- VO (P4/nmm): HSE06 (remark: without LO-TO splitting) ω_max(Γ) 522 cm⁻¹
- copper silicide Cu7Si (Fm-3m, No. 225), +1% [110] uniaxial strain: r2SCAN (remark: without LO-TO splitting) ω_max(Γ) 287 cm⁻¹
- vanadium molybdenum fluoride VMoF6 (R-3, No. 148), +1.5% [11-20] uniaxial strain: HSE06 (remark: without LO-TO splitting) ω_max(Γ) 628 cm⁻¹
- intermetallic La2Rh3Au (R-3m, No. 166): MACE-MPA-0 (machine-learned potential) (remark: without LO-TO splitting) ω_max(Γ) 200 cm⁻¹
- yttrium zirconium nitride Y2ZrN3 (P-3m1, No. 164), pressure: 16 GPa: r2SCAN (remark: without LO-TO splitting) ω_max(Γ) 558 cm⁻¹
- HfPbSe3Te (P3m1, No. 156), +0.8% (0001) biaxial strain: rVV10 (remark: without LO-TO splitting) ω_max(Γ) 178 cm⁻¹
- HfZrMoRh (P4mm): PBEsol (remark: without LO-TO splitting) ω_max(Γ) 216 cm⁻¹
- AsBi3Ge2Zn2 (C2, No. 5): PET-OMAD-S (machine-learned potential) (remark: without LO-TO splitting) ω_max(Γ) 233 cm⁻¹
- BaRh2Cu (R-3m): PBEsol (remark: without LO-TO splitting) ω_max(Γ) 239 cm⁻¹
- tantalum zirconium vanadium nitride Ta2Zr2VN5 (P-6m2, No. 187): PET-OMat-S (machine-learned potential) (remark: without LO-TO splitting) ω_max(Γ) 602 cm⁻¹
- InAl2P2Bi (Cm): PBEsol (remark: without LO-TO splitting) ω_max(Γ) 430 cm⁻¹
- AsHSr (P2_1/m, No. 11): PBEsol (remark: without LO-TO splitting) ω_max(Γ) 1866 cm⁻¹
- F2LuO6ScSe2 (Pm, No. 6): r2SCAN (remark: without LO-TO splitting) ω_max(Γ) 878 cm⁻¹
- intermetallic VPtGa (F-43m, No. 216): PBEsol (remark: without LO-TO splitting) ω_max(Γ) 230 cm⁻¹
- GaS2Sb3Se2Te2 (Cm, No. 8): r2SCAN+D3(BJ) (remark: without LO-TO splitting) ω_max(Γ) 271 cm⁻¹
- CoAl7 (Fm-3m), on the lattice of CoPd7: SOGGA (remark: without LO-TO splitting) ω_max(Γ) 439 cm⁻¹
- Cd2Al2Se5 (P-3m1): HSE06+D3 (remark: without LO-TO splitting) ω_max(Γ) 473 cm⁻¹
- VRu2Zn (P4/mmm): LDA (remark: doubtful: the differences between the cells may be largely numerical noise or rounding; without LO-TO splitting) ω_max(Γ) 264 cm⁻¹
- CdZn3O4 (P-4m2): HSE06 (remark: without LO-TO splitting) ω_max(Γ) 548 cm⁻¹
- Ga2ScAsS3 (Cm): SevenNet-0 (machine-learned potential) (remark: without LO-TO splitting) ω_max(Γ) 371 cm⁻¹
- scandium rhodium nickel boride ScRh2NiB (P4/mmm, No. 123), -3% (110) biaxial strain: HSE06 (remark: without LO-TO splitting) ω_max(Γ) 690 cm⁻¹
- copper cadmium zinc oxide CuCdZnO3 (P-3m1, No. 164): r2SCAN (remark: without LO-TO splitting) ω_max(Γ) 481 cm⁻¹
- O6Ra2SZn (Fm-3m, No. 225): r2SCAN (remark: doubtful: two programs disagree under PBEsol; without LO-TO splitting) ω_max(Γ) 611 cm⁻¹
- intermetallic WRhCu2 (P4/mmm, No. 123): PBEsol (remark: without LO-TO splitting) ω_max(Γ) 232 cm⁻¹
- intermetallic TiAgCu4 (F-43m, No. 216): vdW-DF (remark: without LO-TO splitting) ω_max(Γ) 350 cm⁻¹
- intermetallic RuSn2 (I4/mcm, No. 140), +0.8% (100) biaxial strain: PBEsol (remark: without LO-TO splitting) ω_max(Γ) 229 cm⁻¹
- CaRu2GeAs (I4mm), +1% biaxial strain in the (100) plane: r2SCAN (remark: without LO-TO splitting) ω_max(Γ) 282 cm⁻¹
- intermetallic MgFeGa (I4mm, No. 107): PBEsol (remark: not the ground state; without LO-TO splitting) ω_max(Γ) 293 cm⁻¹
- Hg3SeTe3Zn (R3m, No. 160): PET-OMAD-S (machine-learned potential) (remark: without LO-TO splitting) ω_max(Γ) 181 cm⁻¹
- intermetallic Pt3Au2 (P-3m1, No. 164): HSE06 (remark: without LO-TO splitting) ω_max(Γ) 154 cm⁻¹
- Al3As4In2P (I-4m2, No. 119), strained +2.4% in shear between [001] and [100]: PBEsol (remark: without LO-TO splitting) ω_max(Γ) 402 cm⁻¹
- cobalt manganese boride CoMn3B2 (Fmm2, No. 42): r2SCAN (remark: without LO-TO splitting) ω_max(Γ) 586 cm⁻¹